Relaxed structures from a DFT study of Fe on Si's site in Si3N4 (P63/m)

They can include metastable forms and reference structures, such as a clean host or a free molecule. Learned potentials proposed many of the starting structures, and made any amorphous part.

A periodic cell (FeN96Si71, net moment 4 μB), relaxed in HSE06:
168
Lattice="0 -13.1593 0 11.3963 -6.5797 0 -3.7988 6.5797 11.6104" pbc="T T T"
N 8.618 -15.323 0.729
Si 5.387 -14.684 0.724
Si 10.023 -14.31 0.733
N 5.203 -12.962 0.72
N 1.367 -11.193 0.722
N 8.969 -11.187 0.733
Si -0.214 -10.487 0.725
Si 7.383 -10.485 0.726
N 0.003 -8.773 0.728
N 4.821 -8.761 0.714
N 7.596 -8.771 0.721
Si 1.593 -8.1 0.723
Si 9.186 -8.096 0.723
Si 6.217 -7.724 0.688
N 1.41 -6.377 0.724
N 9.01 -6.373 0.726
N 5.172 -4.573 0.709
Si 3.581 -3.899 0.72
N 1.02 -2.177 0.721
N 3.793 -2.187 0.726
Si 2.416 -1.151 0.722
N 6.216 -6.717 2.059
N 10.379 -17.564 2.177
Si 7.817 -15.812 2.183
N 6.225 -15.124 2.178
N 2.381 -13.369 2.175
N 10.001 -13.362 2.182
Si 5.168 -12.02 2.172
Si 2.199 -11.648 2.173
Si 9.811 -11.642 2.176
N 3.79 -10.987 2.156
N 6.573 -11.002 2.173
Si 4.006 -9.276 2.156
N 2.43 -8.553 2.173
N 10.035 -8.541 2.173
Si 1.384 -5.43 2.177
Si 8.973 -5.419 2.173
Si 6.018 -5.022 2.156
N 0.003 -4.389 2.178
N 2.784 -4.409 2.175
N 7.611 -4.362 2.183
Si 0.218 -2.677 2.172
N 8.621 -15.308 3.632
Si 5.387 -14.683 3.629
Si 10.031 -14.306 3.634
N 5.199 -12.96 3.629
N 1.371 -11.192 3.625
N 8.969 -11.211 3.631
Si -0.211 -10.486 3.628
Si 7.376 -10.539 3.629
N 0.007 -8.773 3.63
N 4.785 -8.83 3.629
N 7.655 -8.833 3.628
Si 1.6 -8.105 3.628
Si 9.224 -8.081 3.627
Fe 6.235 -7.714 3.628
N 1.415 -6.38 3.628
N 9.002 -6.37 3.628
N 5.184 -4.605 3.629
Si 3.594 -3.914 3.628
N 1.02 -2.18 3.625
N 3.798 -2.197 3.627
Si 2.419 -1.159 3.623
Si 5.168 -12.02 5.086
Si 2.199 -11.648 5.078
N 3.79 -10.987 5.099
N 6.573 -11.002 5.085
Si 4.006 -9.276 5.101
N 2.431 -8.553 5.084
N -1.395 -6.783 5.086
Si 1.384 -5.431 5.079
Si 8.973 -5.418 5.083
Si -1.585 -5.063 5.086
Si 6.019 -5.021 5.101
N 0.003 -4.389 5.077
N 2.784 -4.41 5.08
N 7.611 -4.361 5.078
Si 0.218 -2.677 5.078
Si 7.817 -2.652 5.081
N -1.362 -1.962 5.082
N 6.225 -1.965 5.081
N 2.381 -0.21 5.071
N -1.018 2.175 5.078
N 6.216 -6.716 5.198
N 8.618 -15.321 6.536
N 5.204 -12.962 6.537
N 1.367 -11.192 6.527
N 8.968 -11.189 6.53
Si -0.214 -10.486 6.53
Si 7.382 -10.485 6.533
N 0.003 -8.773 6.534
N 4.821 -8.761 6.543
N 7.596 -8.771 6.534
Si 1.594 -8.1 6.534
Si 9.186 -8.096 6.531
Si -1.373 -7.73 6.537
N 1.41 -6.377 6.531
N 9.01 -6.372 6.531
N 5.173 -4.572 6.549
Si 3.581 -3.9 6.536
N 1.02 -2.179 6.528
N 3.793 -2.188 6.527
Si 5.387 -1.525 6.534
Si 2.415 -1.152 6.522
Si 6.217 -7.724 6.568
Si 5.175 -12.009 7.985
N 3.797 -10.968 7.988
N 6.577 -10.987 7.983
Si 4.012 -9.254 7.994
N 2.428 -8.549 7.986
N -1.406 -6.781 7.986
N 6.181 -6.781 8.02
Si 1.377 -5.428 7.982
Si -1.594 -5.059 7.983
Si 6.004 -5.057 7.992
N -0.003 -4.389 7.977
N 2.776 -4.407 7.985
N 7.596 -4.386 7.983
Si 0.209 -2.676 7.976
Si 7.809 -2.672 7.982
N -1.374 -1.97 7.98
N 6.225 -1.969 7.984
N 2.385 -0.202 7.966
Si -2.421 1.154 7.983
Si 2.205 1.521 7.977
N -1.023 2.178 7.981
Si 7.382 -10.486 9.434
N -0.002 -8.771 9.435
N 4.818 -8.757 9.446
N 7.595 -8.772 9.439
Si 1.59 -8.1 9.436
Si -1.38 -7.731 9.435
N 1.407 -6.377 9.433
N -2.43 -4.609 9.432
N 5.169 -4.605 9.443
Si 3.584 -3.906 9.435
N 1.018 -2.179 9.422
N 3.796 -2.192 9.426
Si -2.21 -1.52 9.432
Si 5.387 -1.521 9.433
Si 2.415 -1.153 9.41
N -2.39 0.204 9.433
N 5.206 0.203 9.435
N 1.369 1.975 9.425
Si -0.215 2.675 9.431
N -2.781 4.407 9.433
Si 6.215 -7.732 9.456
N 2.38 -0.203 10.846
Si 5.175 -12.007 10.885
N 3.797 -10.968 10.89
N 6.575 -10.984 10.885
Si 4.009 -9.254 10.893
N 2.426 -8.549 10.886
N -1.412 -6.782 10.884
N 6.192 -6.78 10.9
Si 1.377 -5.429 10.883
Si -1.593 -5.059 10.882
Si 6.005 -5.057 10.891
N -0.002 -4.388 10.877
N 2.778 -4.408 10.887
N 7.596 -4.387 10.886
Si 0.212 -2.674 10.874
Si 7.808 -2.673 10.882
N -1.372 -1.97 10.881
N 6.224 -1.969 10.885
Si -2.421 1.152 10.884
Si 2.204 1.521 10.876
N -1.023 2.175 10.882

A periodic cell (FeN96Si71, net moment 4 μB), relaxed in HSE06:
168
Lattice="0 -13.1593 0 11.3963 -6.5797 0 -3.7988 6.5797 11.6104" pbc="T T T"
N 8.614 -15.322 0.726
Si 5.387 -14.68 0.726
Si 10.023 -14.319 0.725
N 5.205 -12.957 0.723
N 1.364 -11.197 0.721
N 8.977 -11.191 0.736
Si -0.216 -10.492 0.721
Si 7.39 -10.493 0.736
N -0.003 -8.78 0.709
N 4.814 -8.763 0.72
Si 1.586 -8.105 0.717
Si 9.195 -8.087 0.729
Si 6.197 -7.713 0.703
N 1.413 -6.38 0.721
N 9.014 -6.369 0.724
N 5.174 -4.545 0.699
Si 3.58 -3.89 0.718
N 1.026 -2.181 0.719
N 3.792 -2.179 0.728
Si 2.416 -1.146 0.723
N 7.597 -8.768 0.796
N 6.196 -6.686 2.037
N 3.786 -10.987 2.15
Si 6.009 -5.008 2.15
N 10.376 -17.566 2.175
Si 7.815 -15.807 2.182
N 6.225 -15.117 2.179
N 2.375 -13.369 2.177
N 10.015 -13.377 2.174
Si 5.161 -12.016 2.174
Si 9.828 -11.663 2.172
Si 2.198 -11.646 2.172
N 6.585 -11.014 2.18
Si 3.991 -9.268 2.175
N 2.407 -8.563 2.163
N 10.057 -8.539 2.168
Si 1.396 -5.438 2.177
Si 8.964 -5.413 2.172
N 0.013 -4.397 2.176
N 2.787 -4.406 2.175
N 7.608 -4.354 2.183
Si 0.237 -2.69 2.17
N 8.617 -15.302 3.632
Si 5.386 -14.68 3.63
Si 10.033 -14.312 3.633
N 5.195 -12.957 3.629
N 8.99 -11.266 3.631
N 1.368 -11.196 3.626
Si 7.41 -10.601 3.63
Si -0.213 -10.489 3.627
N 7.708 -8.863 3.628
N 0.004 -8.779 3.628
N 4.736 -8.827 3.628
Si 1.598 -8.112 3.628
Si 9.284 -8.071 3.627
Fe 6.212 -7.66 3.628
N 1.424 -6.384 3.629
N 9.002 -6.372 3.627
N 5.184 -4.589 3.63
Si 3.595 -3.909 3.63
N 1.028 -2.189 3.626
N 3.798 -2.192 3.63
Si 2.421 -1.156 3.625
Si 5.161 -12.016 5.084
Si 2.198 -11.647 5.079
N 3.786 -10.987 5.105
N 6.585 -11.014 5.079
Si 3.992 -9.268 5.082
N 2.408 -8.563 5.093
N -1.381 -6.797 5.092
Si 1.395 -5.438 5.082
Si 8.964 -5.413 5.084
Si -1.569 -5.083 5.09
Si 6.009 -5.008 5.109
N 0.013 -4.398 5.079
N 2.787 -4.406 5.085
N 7.608 -4.353 5.078
Si 0.236 -2.69 5.082
Si 7.815 -2.647 5.081
N -1.34 -1.959 5.086
N 6.225 -1.959 5.082
N 2.376 -0.21 5.073
N -1.021 2.173 5.077
N 6.195 -6.685 5.219
N 8.613 -15.319 6.538
N 5.206 -12.958 6.536
N 1.364 -11.197 6.529
N 8.976 -11.191 6.526
Si -0.216 -10.491 6.531
Si 7.39 -10.494 6.523
N -0.002 -8.779 6.545
N 4.816 -8.765 6.537
N 7.597 -8.768 6.459
Si 1.587 -8.104 6.539
Si 9.194 -8.087 6.525
Si -1.373 -7.738 6.543
N 1.413 -6.379 6.537
N 9.013 -6.369 6.531
Si 3.581 -3.891 6.542
N 1.026 -2.183 6.533
N 3.791 -2.18 6.534
Si 5.387 -1.521 6.536
Si 2.415 -1.147 6.525
Si 6.197 -7.713 6.552
N 5.174 -4.544 6.56
Si 5.175 -12.005 7.981
N 3.796 -10.968 7.99
N 6.58 -10.982 7.973
Si 4.009 -9.254 7.987
N 2.425 -8.551 7.99
N -1.406 -6.782 7.988
N 6.181 -6.783 8.015
Si 1.379 -5.427 7.985
Si -1.591 -5.061 7.984
Si 6.002 -5.056 7.991
N -0.003 -4.389 7.978
N 2.775 -4.4 7.991
N 7.596 -4.386 7.986
Si 0.209 -2.677 7.979
Si 7.806 -2.671 7.984
N -1.378 -1.972 7.974
N 6.223 -1.966 7.988
N 2.385 -0.202 7.971
Si -2.422 1.155 7.984
Si 2.204 1.522 7.979
N -1.025 2.177 7.983
Si 7.383 -10.486 9.428
N -0.002 -8.769 9.439
N 4.816 -8.759 9.442
N 7.594 -8.772 9.411
Si 1.59 -8.098 9.438
Si -1.381 -7.731 9.437
Si 6.211 -7.733 9.448
N 1.411 -6.373 9.437
N -2.43 -4.609 9.43
N 5.168 -4.608 9.446
Si 3.586 -3.906 9.441
N 1.014 -2.177 9.425
Si -2.21 -1.519 9.428
Si 5.387 -1.517 9.436
Si 2.411 -1.152 9.416
N -2.39 0.204 9.432
N 5.209 0.206 9.432
N 1.368 1.973 9.426
Si -0.214 2.676 9.432
N -2.784 4.409 9.435
N 3.795 -2.19 9.45
Si 5.175 -12.004 10.881
N 3.796 -10.968 10.889
N 6.575 -10.983 10.878
Si 4.007 -9.253 10.89
N 2.427 -8.544 10.887
N -1.415 -6.78 10.884
N 6.193 -6.784 10.894
Si 1.377 -5.425 10.887
Si -1.594 -5.057 10.882
Si 6.007 -5.062 10.889
N -0.003 -4.388 10.875
N 2.78 -4.4 10.896
N 7.596 -4.388 10.886
Si 0.21 -2.673 10.881
Si 7.808 -2.675 10.882
N -1.377 -1.974 10.876
N 6.22 -1.971 10.889
N 2.382 -0.204 10.851
Si -2.419 1.152 10.884
Si 2.202 1.524 10.878
N -1.025 2.179 10.881

A periodic cell (FeN96Si71, charge -1, net moment 5 μB), relaxed in HSE06:
168
Lattice="0 -13.1593 0 11.3963 -6.5797 0 -3.7988 6.5797 11.6104" pbc="T T T"
N 8.615 -15.322 0.727
Si 5.388 -14.678 0.726
Si 10.023 -14.316 0.73
N 5.204 -12.957 0.722
N 1.364 -11.197 0.72
N 8.974 -11.188 0.737
Si -0.218 -10.493 0.724
Si 7.385 -10.479 0.736
N -0.003 -8.78 0.716
N 4.816 -8.761 0.717
N 7.598 -8.767 0.707
Si 1.586 -8.105 0.718
Si 9.189 -8.096 0.728
Si 6.212 -7.714 0.693
N 1.413 -6.379 0.721
N 9.017 -6.371 0.722
N 5.176 -4.541 0.697
Si 3.583 -3.891 0.718
N 1.031 -2.186 0.715
N 3.793 -2.179 0.726
Si 2.415 -1.148 0.722
N 6.21 -6.688 2.017
N 3.788 -10.987 2.147
Si 6.013 -5.025 2.146
N 10.374 -17.567 2.176
Si 7.816 -15.812 2.183
N 6.228 -15.115 2.179
N 2.374 -13.37 2.175
N 10.017 -13.374 2.176
Si 5.176 -12.007 2.175
Si 9.818 -11.655 2.179
Si 2.203 -11.646 2.171
N 6.587 -11.006 2.178
Si 3.999 -9.265 2.177
N 2.407 -8.564 2.162
N 10.061 -8.53 2.163
Si 1.391 -5.434 2.176
Si 8.963 -5.427 2.178
N 0.011 -4.395 2.173
N 2.79 -4.409 2.173
N 7.61 -4.355 2.182
Si 0.225 -2.681 2.169
N 8.619 -15.302 3.631
Si 5.388 -14.674 3.629
Si 10.034 -14.309 3.634
N 5.195 -12.954 3.629
N 8.982 -11.269 3.631
N 1.37 -11.195 3.624
Si -0.214 -10.491 3.626
Si 7.415 -10.515 3.629
N 7.72 -8.866 3.627
N 0.004 -8.779 3.63
N 4.729 -8.821 3.628
Si 1.6 -8.112 3.628
Si 9.219 -8.113 3.626
Fe 6.244 -7.68 3.628
N 1.424 -6.383 3.628
N 9.004 -6.379 3.627
N 5.189 -4.597 3.629
Si 3.602 -3.914 3.628
N 1.032 -2.194 3.624
N 3.801 -2.195 3.626
Si 2.419 -1.16 3.623
Si 5.176 -12.007 5.083
Si 2.203 -11.646 5.077
N 3.788 -10.987 5.107
N 6.587 -11.006 5.08
Si 3.999 -9.265 5.08
N 2.407 -8.564 5.094
N -1.379 -6.794 5.093
Si 1.391 -5.434 5.08
Si 8.963 -5.426 5.077
Si -1.578 -5.076 5.083
Si 6.014 -5.024 5.112
N 0.011 -4.395 5.081
N 2.791 -4.41 5.083
N 7.61 -4.354 5.079
Si 0.225 -2.681 5.08
Si 7.816 -2.651 5.079
N -1.335 -1.95 5.089
N 6.228 -1.956 5.081
N 2.374 -0.211 5.069
N -1.022 2.173 5.077
N 6.21 -6.688 5.238
N 8.615 -15.319 6.536
N 5.204 -12.957 6.535
N 1.364 -11.196 6.526
N 8.973 -11.191 6.527
Si -0.217 -10.492 6.528
Si 7.384 -10.48 6.523
N -0.002 -8.779 6.547
N 4.816 -8.761 6.54
N 7.597 -8.767 6.546
Si 1.587 -8.105 6.538
Si 9.188 -8.097 6.524
Si -1.372 -7.735 6.541
N 1.412 -6.379 6.535
N 9.017 -6.371 6.533
Si 3.583 -3.892 6.539
N 1.031 -2.189 6.533
N 3.793 -2.18 6.526
Si 5.388 -1.519 6.533
Si 2.414 -1.149 6.521
Si 6.212 -7.714 6.562
N 5.177 -4.541 6.562
Si 5.176 -12.006 7.981
N 3.796 -10.968 7.991
N 6.579 -10.987 7.979
Si 4.013 -9.253 7.986
N 2.425 -8.551 7.99
N -1.406 -6.781 7.987
N 6.173 -6.779 8.028
Si 1.378 -5.427 7.983
Si -1.594 -5.058 7.98
Si 6.001 -5.056 7.994
N -0.003 -4.39 7.979
N 2.776 -4.405 7.988
N 7.596 -4.386 7.986
Si 0.21 -2.677 7.978
Si 7.807 -2.672 7.981
N -1.372 -1.969 7.979
N 6.227 -1.963 7.984
N 2.381 -0.201 7.964
Si -2.423 1.152 7.981
Si 2.205 1.523 7.975
N -1.025 2.177 7.982
Si 7.38 -10.484 9.43
N -0.002 -8.769 9.439
N 4.816 -8.759 9.445
N 7.594 -8.771 9.44
Si 1.591 -8.099 9.437
Si -1.381 -7.73 9.435
N 1.408 -6.375 9.435
N -2.431 -4.608 9.43
N 5.169 -4.601 9.448
Si 3.584 -3.904 9.44
N 1.018 -2.181 9.424
N 3.795 -2.19 9.421
Si -2.21 -1.522 9.428
Si 5.387 -1.519 9.434
Si 2.413 -1.152 9.409
N -2.389 0.203 9.432
N 5.206 0.205 9.433
N 1.369 1.978 9.421
Si -0.215 2.676 9.43
N -2.78 4.407 9.431
Si 6.213 -7.732 9.455
N 2.373 -0.2 10.837
Si 5.174 -12.008 10.885
N 3.796 -10.968 10.887
N 6.574 -10.985 10.88
Si 4.008 -9.255 10.892
N 2.428 -8.543 10.887
N -1.415 -6.78 10.882
N 6.191 -6.78 10.9
Si 1.378 -5.425 10.886
Si -1.593 -5.056 10.881
Si 6.004 -5.057 10.895
N -0.003 -4.388 10.873
N 2.781 -4.407 10.89
N 7.597 -4.388 10.884
Si 0.214 -2.672 10.882
Si 7.809 -2.674 10.881
N -1.375 -1.974 10.877
N 6.227 -1.967 10.882
Si -2.42 1.152 10.883
Si 2.201 1.522 10.875
N -1.024 2.177 10.88

A periodic cell (FeN96Si71, charge -2, net moment 4 μB), relaxed in HSE06:
168
Lattice="0 -13.1593 0 11.3963 -6.5797 0 -3.7988 6.5797 11.6104" pbc="T T T"
Si 5.389 -14.682 0.725
Si 10.007 -14.306 0.728
N 5.197 -12.956 0.737
N 1.37 -11.184 0.733
N 8.972 -11.183 0.73
Si -0.218 -10.485 0.724
Si 7.385 -10.489 0.728
N -0.009 -8.772 0.72
N 4.819 -8.751 0.705
N 7.594 -8.775 0.727
Si 1.58 -8.099 0.715
Si 9.183 -8.101 0.731
Si 6.218 -7.729 0.715
N 1.417 -6.374 0.722
N 9.009 -6.379 0.73
N 5.17 -4.615 0.72
Si 3.59 -3.907 0.723
N 1.016 -2.16 0.729
N 3.793 -2.192 0.745
Si 2.422 -1.147 0.731
N 8.602 -15.311 0.792
Si 4.003 -9.244 2.149
N 10.377 -17.566 2.178
Si 7.801 -15.824 2.208
N 6.211 -15.135 2.189
N 2.39 -13.357 2.183
N 9.995 -13.355 2.188
Si 5.172 -12.007 2.184
Si 2.207 -11.632 2.183
Si 9.808 -11.637 2.179
N 3.797 -10.962 2.166
N 6.58 -10.993 2.177
N 2.412 -8.553 2.161
N 10.021 -8.55 2.181
N 6.199 -6.779 2.16
Si 1.38 -5.428 2.17
Si 8.975 -5.425 2.177
Si 6.009 -5.059 2.17
N 0.003 -4.382 2.167
N 2.78 -4.407 2.175
N 7.597 -4.383 2.199
Si 0.21 -2.669 2.174
Si 5.381 -14.681 3.634
Si 10.016 -14.307 3.634
N 5.206 -12.958 3.632
N 1.37 -11.193 3.633
N 8.972 -11.181 3.625
Si -0.212 -10.486 3.63
Si 7.383 -10.486 3.631
N -0.007 -8.771 3.613
N 7.594 -8.773 3.623
N 4.805 -8.731 3.564
Si 1.589 -8.104 3.626
Si 9.183 -8.097 3.631
Si 6.212 -7.726 3.622
N 1.402 -6.376 3.616
N 9.016 -6.374 3.626
N 5.171 -4.608 3.622
Si 3.587 -3.909 3.627
N 1.021 -2.173 3.621
N 3.791 -2.194 3.634
Si 2.419 -1.147 3.633
N 8.61 -15.318 3.652
N 3.804 -10.967 5.05
Si 4.024 -9.232 5.047
N 6.278 -6.745 5.043
Si 5.181 -12.006 5.091
Si 2.217 -11.632 5.093
N 6.597 -11.005 5.075
N 2.41 -8.555 5.065
N -1.421 -6.777 5.082
Si 1.368 -5.427 5.069
Si 8.977 -5.425 5.078
Si -1.601 -5.056 5.082
Si 6.024 -5.051 5.07
N -0.01 -4.387 5.053
N 2.778 -4.415 5.073
N 7.61 -4.371 5.088
Si 0.21 -2.681 5.066
Si 7.808 -2.664 5.094
N -1.36 -1.958 5.073
N 6.212 -1.999 5.076
N 2.389 -0.209 5.086
N -1.022 2.175 5.075
N 4.944 -8.726 6.309
N 8.596 -15.313 6.544
N 5.263 -12.99 6.515
N 1.356 -11.212 6.531
N 8.969 -11.183 6.532
Si -0.208 -10.482 6.528
Si 7.374 -10.468 6.536
N -0.029 -8.773 6.491
N 7.642 -8.765 6.534
Si 1.58 -8.097 6.543
Si 9.212 -8.093 6.533
Si -1.385 -7.73 6.533
Si 6.244 -7.731 6.498
N 1.37 -6.362 6.507
N 9.028 -6.368 6.53
N 5.175 -4.623 6.526
Si 3.588 -3.927 6.53
N 1.025 -2.215 6.512
N 3.794 -2.211 6.53
Si 5.387 -1.541 6.53
Si 2.408 -1.174 6.53
Si 5.182 -12.049 7.985
N 3.786 -11.178 7.985
N 6.588 -11.003 7.983
Fe 4.112 -9.258 7.982
N 2.305 -8.476 7.981
N -1.416 -6.783 7.987
N 6.221 -6.791 7.981
Si 1.37 -5.452 7.982
Si -1.598 -5.059 7.984
Si 6.012 -5.084 7.982
N -0.004 -4.396 7.979
N 2.782 -4.432 7.982
N 7.6 -4.388 7.985
Si 0.225 -2.69 7.975
Si 7.801 -2.675 7.99
N 6.209 -2.002 7.987
N -1.335 -1.95 7.978
N 2.299 -0.269 7.979
Si -2.413 1.159 7.981
Si 2.217 1.481 7.982
N -1.024 2.19 7.982
Si 7.373 -10.468 9.43
N 7.641 -8.765 9.423
Si 1.581 -8.096 9.42
Si -1.385 -7.73 9.441
N -2.428 -4.605 9.436
N 5.176 -4.621 9.437
Si 3.588 -3.927 9.434
N 1.025 -2.215 9.436
N 3.795 -2.211 9.438
Si -2.186 -1.514 9.423
Si 5.388 -1.541 9.444
Si 2.408 -1.175 9.428
N -2.368 0.211 9.43
N 1.356 1.947 9.433
Si -0.207 2.677 9.435
N -2.799 4.425 9.437
N -0.028 -8.772 9.475
Si 6.242 -7.731 9.464
N 1.37 -6.361 9.457
N 5.264 0.169 9.456
N 4.944 -8.727 9.657
Si 5.181 -12.007 10.88
N 3.805 -10.968 10.921
N 6.596 -11.005 10.89
Si 4.023 -9.234 10.919
N 2.41 -8.555 10.897
N -1.423 -6.778 10.893
N 6.275 -6.744 10.918
Si 1.366 -5.427 10.894
Si -1.602 -5.056 10.887
Si 6.025 -5.05 10.892
N -0.012 -4.387 10.901
N 2.779 -4.416 10.891
N 7.611 -4.37 10.884
Si 0.208 -2.681 10.879
Si 7.811 -2.664 10.889
N -1.364 -1.96 10.882
N 6.216 -1.997 10.901
N 2.394 -0.21 10.871
Si -2.418 1.155 10.882
Si 2.218 1.525 10.87
N -1.022 2.176 10.889

A periodic cell (FeN96Si71, net moment 4 μB), relaxed in DD-r2SCAN (24.8% exact exchange):
168
Lattice="0 -13.1054 0 11.3496 -6.5527 0 -3.7832 6.5527 11.5686" pbc="T T T"
N 8.577 -15.26 0.724
Si 5.364 -14.617 0.723
Si 9.98 -14.262 0.723
N 5.184 -12.901 0.72
N 1.36 -11.153 0.718
N 8.942 -11.146 0.734
Si -0.212 -10.449 0.719
Si 7.363 -10.45 0.733
N -0.002 -8.745 0.707
N 4.793 -8.729 0.717
Si 1.578 -8.069 0.714
Si 9.156 -8.052 0.726
Si 6.171 -7.682 0.699
N 1.407 -6.351 0.719
N 8.977 -6.34 0.721
N 5.155 -4.525 0.696
Si 3.569 -3.874 0.715
N 1.02 -2.174 0.716
N 3.776 -2.17 0.725
Si 2.404 -1.143 0.72
N 7.566 -8.732 0.797
N 6.173 -6.657 2.023
N 3.77 -10.942 2.142
Si 5.986 -4.99 2.14
N 10.335 -17.493 2.168
Si 7.781 -15.74 2.175
N 6.198 -15.053 2.172
N 2.366 -13.317 2.169
N 9.976 -13.325 2.166
Si 5.141 -11.965 2.166
Si 2.189 -11.602 2.164
Si 9.79 -11.619 2.164
N 6.561 -10.968 2.172
Si 3.971 -9.23 2.166
N 2.394 -8.528 2.155
N 10.015 -8.502 2.16
Si 1.393 -5.414 2.169
Si 8.928 -5.388 2.163
N 0.014 -4.38 2.168
N 2.779 -4.387 2.167
N 7.577 -4.334 2.175
Si 0.235 -2.679 2.162
N 8.58 -15.239 3.619
Si 5.364 -14.617 3.617
Si 9.991 -14.256 3.62
N 5.174 -12.901 3.616
N 1.365 -11.151 3.613
N 8.957 -11.224 3.618
Si 7.383 -10.57 3.617
Si -0.209 -10.447 3.614
N 4.71 -8.795 3.615
N 7.684 -8.833 3.615
N 0.004 -8.743 3.615
Si 1.591 -8.077 3.615
Si 9.255 -8.031 3.614
Fe 6.173 -7.624 3.615
N 1.419 -6.356 3.616
N 8.963 -6.344 3.615
N 5.166 -4.572 3.617
Si 3.584 -3.894 3.617
N 1.023 -2.182 3.613
N 3.783 -2.184 3.616
Si 2.409 -1.154 3.612
Si 5.141 -11.965 5.066
Si 2.189 -11.602 5.061
N 6.561 -10.968 5.061
N 3.77 -10.943 5.087
Si 3.972 -9.231 5.065
N 2.395 -8.527 5.075
N -1.374 -6.772 5.075
Si 1.393 -5.414 5.064
Si 8.928 -5.388 5.066
Si -1.56 -5.066 5.072
Si 5.986 -4.989 5.093
N 0.014 -4.38 5.061
N 2.779 -4.387 5.067
N 7.577 -4.334 5.06
Si 0.234 -2.679 5.064
Si 7.781 -2.634 5.063
N -1.335 -1.949 5.068
N 6.197 -1.948 5.064
N 2.366 -0.212 5.054
N -1.015 2.165 5.059
N 6.172 -6.657 5.207
N 7.566 -8.732 6.432
N 8.576 -15.257 6.515
N 5.185 -12.902 6.512
N 1.36 -11.152 6.506
N 8.942 -11.147 6.502
Si -0.212 -10.448 6.508
Si 7.363 -10.45 6.5
N -0.002 -8.743 6.522
N 4.794 -8.73 6.514
Si 1.579 -8.069 6.516
Si 9.155 -8.052 6.501
Si -1.368 -7.708 6.52
Si 6.171 -7.682 6.531
N 1.408 -6.35 6.514
N 8.976 -6.34 6.507
N 5.156 -4.525 6.538
Si 3.569 -3.875 6.519
N 1.02 -2.176 6.509
N 3.776 -2.171 6.51
Si 5.364 -1.512 6.513
Si 2.403 -1.145 6.502
N 6.555 -10.935 7.945
N -0.003 -4.371 7.949
Si 0.205 -2.666 7.95
N -1.375 -1.963 7.945
N 2.375 -0.203 7.942
Si 2.196 1.513 7.95
Si 5.156 -11.954 7.953
N 3.781 -10.923 7.961
Si 3.991 -9.215 7.959
N 2.413 -8.515 7.961
N -1.4 -6.757 7.959
N 6.155 -6.757 7.988
Si 1.375 -5.403 7.957
Si -1.584 -5.043 7.955
Si 5.979 -5.037 7.963
N 2.766 -4.38 7.962
N 7.565 -4.368 7.957
Si 7.771 -2.66 7.955
N 6.196 -1.957 7.959
Si -2.41 1.153 7.956
N -1.018 2.17 7.954
Si 7.355 -10.443 9.395
N -0.002 -8.733 9.405
N 4.795 -8.724 9.409
N 7.563 -8.736 9.379
Si 1.583 -8.062 9.404
Si -1.377 -7.702 9.403
Si 6.184 -7.704 9.415
N 1.405 -6.345 9.403
N -2.418 -4.591 9.396
N 5.149 -4.589 9.413
Si 3.574 -3.89 9.407
N 1.008 -2.169 9.391
N 3.78 -2.181 9.415
Si -2.202 -1.51 9.394
Si 5.364 -1.508 9.402
Si 2.399 -1.15 9.382
N -2.38 0.205 9.399
N 5.188 0.208 9.398
N 1.365 1.965 9.391
Si -0.211 2.665 9.398
N -2.774 4.39 9.401
Si 5.155 -11.952 10.842
N 3.781 -10.923 10.849
N 6.55 -10.937 10.839
N 2.415 -8.508 10.848
N -1.409 -6.754 10.845
Si 1.373 -5.4 10.848
Si -1.586 -5.039 10.843
N -0.003 -4.37 10.836
N 7.565 -4.37 10.847
Si 0.206 -2.662 10.841
Si 7.773 -2.664 10.843
N -1.374 -1.965 10.836
N 2.372 -0.205 10.81
Si -2.407 1.149 10.845
Si 2.194 1.515 10.838
N -1.019 2.171 10.842
Si 3.988 -9.215 10.852
N 6.168 -6.758 10.856
Si 5.984 -5.044 10.85
N 2.771 -4.38 10.857
N 6.192 -1.962 10.85
